First-principles data

| crystal | system | method | remark | result |
|---|---|---|---|---|
| the aqueous cleavage of the B-O bond of B(OH)2-OSi(OH)3 (a cluster model of borosilicate glass) by HF2⁻ | 3 further explicit waters, etchant at 1 mol/L, an alternative to the lowest path found, associative path | LC-ωPBE-D3(BJ)/SMD//B3LYP-D4 | this method missed its lab check | Gibbs free energy barrier at 25 °C (largest rise from the reactants or any preceding minimum) 45.2 kJ mol⁻¹ |
| reaction of H3O⁺(aq) with the SiO2 model cluster Si(OH)2F-OSiH3 that hydrolyzes the Si–O bond | associative alternative to the lowest reaction path identified, at 1 M etchant with 2 more explicit waters | ωB97M-V/C-PCM//B3LYP-D4 | this method missed its lab check; the vibrations don't confirm a saddle; probably too high, as the hydronium must stay beside the bond | Gibbs free energy barrier at 25 °C (largest rise from the reactants or any preceding minimum) 88.4 kJ mol⁻¹ |
| aqueous cleavage of the Ge-N bond of Ge(OH)3-NHGeH3 (a cluster model of germanium oxynitride) by HF2⁻ | associative attack at 1 molar etchant, with 3 more water molecules included explicitly | ωB97M-V/SMD//B3LYP-D4 | this method missed its lab check | Gibbs free energy barrier at 25 °C (largest rise from the reactants or any preceding minimum) 31.8 kJ mol⁻¹; log10(k_Eyring/s⁻¹) per bond at 25 °C with 1 mol/L etchant 7.2 |
| Si–C bond-breaking reaction between H2O and the organosilicate low-k model compound SiF3-CH3 in the aqueous phase | in pure water, 2 extra waters treated explicitly, associative pathway other than the most favorable one found | PBE0-D3(BJ)/SMD//B3LYP-D4 | this method missed its lab check | Gibbs free energy barrier at 25 °C (largest rise from the reactants or any preceding minimum) 157.0 kJ mol⁻¹ |
| aqueous cleavage of the Si-O bond of SiH(OH)2-OSiH3 (a cluster model of hydrogen silsesquioxane) by water (helped by H3PO4) | associative attack at 1 molar etchant, with 3 more water molecules included explicitly | r²SCAN-D4/SMD//B3LYP-D4 | this method missed its lab check | Gibbs free energy barrier at 25 °C (largest rise from the reactants or any preceding minimum) 69.0 kJ mol⁻¹; log10(k_Eyring/s⁻¹) per bond at 25 °C with 1 mol/L etchant 0.7 |
| Si–Si bond-breaking reaction between HF2⁻ and SiH(GeH3)(SiH3)-SiH3, a cluster model for SiGe, in water | associative attack at 1 molar etchant, with 3 more water molecules included explicitly | ωB97M-V/C-PCM//B3LYP-D4 | this method missed its lab check | Gibbs free energy barrier at 25 °C (largest rise from the reactants or any preceding minimum) 126.0 kJ mol⁻¹; log10(k_Eyring/s⁻¹) per bond at 25 °C with 1 mol/L etchant -9.3 |
| Si–O scission by 2 HF(aq) in the Si(OSiH3)2(OH)-OSiH3 cluster representing SiO2 | 3 additional explicit water molecules, 1 M preassociated etchant, associative pathway | LC-ωPBE-D3(BJ)/SMD//B3LYP-D4 | this method missed its lab check | Gibbs free energy barrier at 25 °C (largest rise from the reactants or any preceding minimum) 69.4 kJ mol⁻¹; log10 of the pseudo-first-order Eyring rate constant per bond in s⁻¹ at 25 °C and 1 mol/L preassociated etchant 0.6 |
| aqueous hydrolysis of the Si-N bond of Si(NH2)3-N(SiH3)2 (Si3N4 cluster model) assisted by ethylenediamine (EDA) | associative alternative to the lowest reaction path identified, at 1 M etchant with 3 more explicit waters | r²SCAN-D4/SMD//B3LYP-D4 | this method missed its lab check; ωB97M-V's Si-N barriers are far below those from measured etch rates | Gibbs free energy barrier at 25 °C (largest rise from the reactants or any preceding minimum) 87.5 kJ mol⁻¹ |
| Si–N bond cleavage by H3PO4 together with H3O⁺ in the silicon nitride cluster model Si(NH2)2(OH)-NHSiH3 in aqueous solution | 3 additional explicit water molecules, 1 M preassociated etchant, associative pathway | LC-ωPBE-D3(BJ)/SMD//B3LYP-D4 | this method missed its lab check; probably overstates the barrier, as another protonated group would leave first; ωB97M-V's Si-N barriers are far below those from measured etch rates | Gibbs free energy barrier at 25 °C (largest rise from the reactants or any preceding minimum) 53.7 kJ mol⁻¹; log10 of the pseudo-first-order Eyring rate constant per bond in s⁻¹ at 25 °C and 1 mol/L preassociated etchant 3.4 |
| Ge–Ge bond-breaking reaction between OH⁻ and Ge(SiH3)2(OH)-GeH3, a cluster model for SiGe, in water | associative attack at 1 molar etchant, with 3 more water molecules included explicitly | ωB97M-V/C-PCM//B3LYP-D4 | this method missed its lab check; ωB97M-V's barriers for Ge and SiGe are far above those from measured etch rates | Gibbs free energy barrier at 25 °C (largest rise from the reactants or any preceding minimum) 82.3 kJ mol⁻¹; log10(k_Eyring/s⁻¹) per bond at 25 °C with 1 mol/L etchant -1.6 |
| aqueous cleavage of the Si-O bond of Si(OH)2-O in the ring Si(OH)2O(SiH2O) (a cluster model of strained SiO2) by water | in pure water, 3 extra waters treated explicitly, associative pathway other than the most favorable one found | ωB97M-V/C-PCM//B3LYP-D4 | this method missed its lab check | Gibbs free energy barrier at 25 °C (largest rise from the reactants or any preceding minimum) 43.2 kJ mol⁻¹ |
| wet-chemical Si-Si bond oxidation by aqueous peracetic acid in a SiH2(OH)-SiH3 cluster representing silicon | with 3 extra water molecules treated explicitly, 1 mol L⁻¹ etchant, oxidation via a multistep mechanism | ωB97M-V/C-PCM//B3LYP-D4 | this method missed its lab check | Gibbs free energy barrier at 25 °C (largest rise from the reactants or any preceding minimum) 91.7 kJ mol⁻¹; log10(k_Eyring/s⁻¹) per bond at 25 °C with 1 mol/L etchant -3.3 |
| aqueous Y-O scission with HF as the etching species (Y(OH)2(H2O)-OY(OH)2(H2O) cluster for Y2O3) | microsolvated by 3 additional H2O, etchant at 1 M, associative route (new group binds the metal first), not the lowest identified | ωB97M-V/C-PCM//B3LYP-D4 | this method missed its lab check; the metal has fewer neighbors than in many solids, so may react far more easily than its film; the metal may hold too few waters; ωB97M-V's barriers on metals are below measured ones; forms with a further bridge, which can be much lower, were left out | Gibbs free energy barrier at 25 °C (largest rise from the reactants or any preceding minimum) 79.0 kJ mol⁻¹ |
| the aqueous oxidation of the Si-Si bond of SiH-Si across the dimer of a nine-atom cage cut from Si(100) and capped with H (a cluster model of silicon) by HO2⁻ | 3 further explicit waters, etchant at 1 mol/L, multistep oxidation | ωB97M-V/SMD//B3LYP-D4 | this method missed its lab check | Gibbs free energy barrier at 25 °C (largest rise from the reactants or any preceding minimum) 43.3 kJ mol⁻¹; log10(k_Eyring/s⁻¹) per bond at 25 °C with 1 mol/L etchant 5.2; log10 of the bimolecular Eyring rate constant per bond (L mol⁻¹ s⁻¹, 25 °C, dilute limit) 5.2 |
| HF-induced Ge-Ge bond breaking in GeF3-GeH3 (a germanium cluster model) in water | associative alternative to the lowest reaction path identified, at 1 M etchant with 3 more explicit waters | ωB97M-V/SMD//B3LYP-D4 | this method missed its lab check; ωB97M-V's barriers for Ge and SiGe are far above those from measured etch rates | Gibbs free energy barrier at 25 °C (largest rise from the reactants or any preceding minimum) 190.2 kJ mol⁻¹ |
| oxidation of the Si–H bond in the silicon cluster model SiH2(SiH3)–H by HO2⁻ in aqueous solution | with 3 extra water molecules treated explicitly, 1 mol L⁻¹ etchant, oxidation via a multistep mechanism | r²SCAN-D4/SMD//B3LYP-D4 | this method missed its lab check | Gibbs free energy barrier at 25 °C (largest rise from the reactants or any preceding minimum) 38.5 kJ mol⁻¹; log10(k_Eyring/s⁻¹) per bond at 25 °C with 1 mol/L etchant 6.0 |
| reaction of the silicon oxynitride model cluster Si(OSiH3)2(NH2)-OSiH3 with HF and H3O⁺ in water to break the Si–O bond | associative alternative to the most favorable pathway found, 1 M etchant as a preformed complex, 3 added explicit waters | LC-ωPBE-D3(BJ)/SMD//B3LYP-D4 | this method missed its lab check | Gibbs free energy barrier at 25 °C (largest rise from the reactants or any preceding minimum) 49.1 kJ mol⁻¹ |
| the aqueous cleavage of the Hf-N bond of Hf(NH2)3-NHHf(NH2)3 (a cluster model of a nitrogen-rich nitride of Hf) by H2O2 (keeping its O-O bond) | 3 further explicit waters, etchant at 1 mol/L, a path on which the metal first binds the new group | PBE0-D3(BJ)/SMD//B3LYP-D4 | this method missed its lab check; rough, as its top isn't a saddle; the metal has fewer neighbors than in many solids, so may react far more easily than its film; the metal may hold too few waters; ωB97M-V's barriers on metals are below measured ones; forms with a further bridge, which can be much lower, were left out | Gibbs free energy barrier at 25 °C (largest rise from the reactants or any preceding minimum, including off-path minima) 46.9 kJ mol⁻¹; log10(k_Eyring/s⁻¹) per bond at 25 °C with 1 mol/L etchant 4.6 |
| aqueous cleavage of the Si-O bond of Si(CH2SiH3)(OH)2-OSiH3 (a cluster model of a low-k film or a silane's monolayer) by HF2⁻ | associative attack at 1 molar etchant, with 3 more water molecules included explicitly | r²SCAN-D4/SMD//B3LYP-D4 | this method missed its lab check; a lower path may exist | Gibbs free energy barrier at 25 °C (largest rise from the reactants or any preceding minimum) 61.2 kJ mol⁻¹; log10(k_Eyring/s⁻¹) per bond at 25 °C with 1 mol/L etchant 2.1 |
| oxidation of the Si–Ge linkage in the SiGe model compound Si(GeH3)2F–GeH3 with AcOOH in H2O | with 3 extra water molecules treated explicitly, 1 mol L⁻¹ etchant, oxidation via a multistep mechanism | r²SCAN-D4/SMD//B3LYP-D4 | this method missed its lab check; ωB97M-V's barriers for Ge and SiGe are far above those from measured etch rates | Gibbs free energy barrier at 25 °C (largest rise from the reactants or any preceding minimum) 40.2 kJ mol⁻¹; log10(k_Eyring/s⁻¹) per bond at 25 °C with 1 mol/L etchant 5.7 |
| H3PO4-mediated Si–O bond hydrolysis in Si(OSiH3)2(OH)–OSiH3 (SiO2 cluster model) in water | associative attack at 1 molar etchant, with 3 more water molecules included explicitly | ωB97M-V/SMD//B3LYP-D4 | this method missed its lab check | Gibbs free energy barrier at 25 °C (largest rise from the reactants or any preceding minimum) 71.8 kJ mol⁻¹; log10(k_Eyring/s⁻¹) per bond at 25 °C with 1 mol/L etchant 0.2; log10 of the bimolecular Eyring rate constant per bond (L mol⁻¹ s⁻¹, 25 °C, dilute limit) 0.2 |
| H2O2-induced Sn–N bond breaking without O–O dissociation at an oxidized tin nitride surface in water (cluster model: Sn(OH)3-NHSn(OH)3) | plus 3 explicit H2O, etchant conc. 1 M, route beginning with attachment of the incoming group to the metal | r²SCAN-D4/SMD//B3LYP-D4 | this method missed its lab check; a lower path may exist; the metal has fewer neighbors than in many solids, so may react far more easily than its film; the metal may hold too few waters; ωB97M-V's barriers on metals are below measured ones; forms with a further bridge, which can be much lower, were left out | Gibbs free energy barrier at 25 °C (largest rise from the reactants or any preceding minimum) 97.7 kJ mol⁻¹; log10(k_Eyring/s⁻¹) per bond at 25 °C with 1 mol/L etchant -4.3 |
| Sn–N bond cleavage in Sn(OH)3-NHSn(OH)3 (a cluster model of an oxidized tin nitride surface) by OH⁻ in aqueous solution | 3 more waters included explicitly, 1 mol dm⁻³ etchant, proceeds by hydrolysis | r²SCAN-D4/SMD//B3LYP-D4 | this method missed its lab check; the metal has fewer neighbors than in many solids, so may react far more easily than its film; the metal may hold too few waters; ωB97M-V's barriers on metals are below measured ones; forms with a further bridge, which can be much lower, were left out | Gibbs free energy barrier at 25 °C (largest rise from the reactants or any preceding minimum) 54.5 kJ mol⁻¹; log10(k_Eyring/s⁻¹) per bond at 25 °C with 1 mol/L etchant 3.2 |
| aqueous cleavage of the Si-C bond of Si(OH)3-CH2SiH3 (a cluster model of SiC or SiCO) by water (helped by ethylenediamine) | associative alternative to the lowest reaction path identified, at 1 M etchant with 3 more explicit waters | ωB97M-V/C-PCM//B3LYP-D4 | this method missed its lab check | Gibbs free energy barrier at 25 °C (largest rise from the reactants or any preceding minimum) 140.4 kJ mol⁻¹ |